At the PBEsol level, As2CsK2Rb3 (space group #156) (1 GPa) shows a cell volume per atom of 37.7 Å³ per atom. At the HSE06 level, AgAsSc2Se2 (space group #119) (uniaxial ε_[100] = +3%, ε⊥ = 0) shows a computed minimum vertical band gap of 2.403 eV, a ΔE vs. the undeformed cell of 5.866 meV/atom and a uniaxial stress (+ tensile, − compressive) of 2.097 GPa. According to PBEsol+DMFT, CoCu3 (space group #166) has a highest long-lived on-site d-electron moment in the paramagnetic (PM) phase of 1.427 μB, a maximum short-time (τ = 0) d-shell moment of 1.762 μB and a quasiparticle mass renormalization of 5.213. According to r2SCAN, BaGaPdSr (space group #160) (6 GPa) has a density of 6.704 g/cm^3, an average nearest-neighbour interatomic distance of 2.921 angstrom, a distance from gallium to the closest atom in its first coordination shell of 2.686 angstrom, a longest Ga–neighbour distance in the first coordination sphere of 2.686 angstrom and a change in cell volume of -32.33 %. When unstrained KO3Ta (perovskite, cubic, Pm-3m) is measured, the band gap is 3.62 eV (286 K, second of two analyses, Faraday effect). According to ωB97X, cubic KO3Ta (ε_[110] = +1%, uniaxial) has a computed electronic band gap of 8.47 eV. At the r2SCAN+rVV10 level, AlGa2N3Zr6 (space group #12) shows an E_f of -1.25 eV atom⁻¹. At the r2SCAN level, Al3Ga2P2Sb3 (space group #160) (1.5 GPa) (remark: without LO-TO splitting) shows a highest optical phonon frequency at Γ of 392 cm^-1. At the PET-OMAD-S (machine-learned potential) level, As2Ba2Sr (space group #164) (ε_biax = +0.75% in the (0001) plane) (remark: without LO-TO splitting) shows a highest optical phonon frequency at Γ of 140 cm^-1. According to PBEsol, Ba2GeO4 (space group #70) has a cell volume per atom of 18.1 Å³ per atom. At the PET-OMat-S (machine-learned potential) level, BaLi2Se2SnTe2 (space group #42) shows an E_f of -1.03 eV atom⁻¹. At the PET-MAD-S 1.6+D3(BJ) (machine-learned potential) level, BrCl2FPdRb2 (space group #38) shows a bulk modulus B of 16 GPa. According to LDA, CsRb2ReO4 (space group I-4) (+2.4% biaxial strain in the (001) plane, other dimensions held) has a computed minimum vertical band gap of 1.909 eV. According to optB88-vdW, Al3BN2P2 (space group #115) (8 GPa) has a cell volume per atom of 12.7 Å³ per atom. According to LDA, BaLi2P2Sr (space group #44) has an E_f of -1.00 eV atom⁻¹. At the PBEsol level, NNi3Sn (space group #221) (ε_biax = -1.5% in the (111) plane) (remark: without LO-TO splitting) shows a highest optical phonon frequency at Γ of 520 cm^-1. At the PBEsol level, AgAuBa2Se2Te4Y2 (space group #38) shows a directionally averaged hole effective mass (harmonic mean) of 0.266 m0, a Hill shear modulus of 25.42 GPa, a VRH-averaged elastic modulus E of 64.44 GPa, a Hill-averaged Poisson ratio of 0.268 and a longitudinal wave speed cL in a polycrystal of 3.420 km s⁻¹. At the r2SCAN+D4 level, BaTe (space group #194) (1.5 GPa) (remark: without LO-TO splitting) shows a highest optical phonon frequency at Γ of 128 cm^-1. According to PBEsol, TiIr2Ga (space group I4/mmm) has a ρ(300 K) of 13.9 micro-ohm cm. At the r2SCAN+rVV10 level, S2Se4Zr3 (space group #156) shows an electron effective mass of 0.56 m0. According to mTASK, Ba4Cu2Sb3P (space group Cm) has a computed electronic band gap of 0.00 eV. At the PBEsol+D3 level, Au4KNaRb2S2Se2 (space group #44) shows an E_f of -0.60 eV atom⁻¹. At the HSE06 level, Si3Ge3N8 (space group R-3m) shows a computed minimum vertical band gap of 3.028 eV. According to GAM, Ga2Ru (space group #139) has a bulk modulus B of 166 GPa. At the r2SCAN level, Bi2In2Sn (space group #12) (remark: doubtful) shows a mean density of states in a window of roughly ±0.2 eV centred on EF of 0.354 states/eV per atom.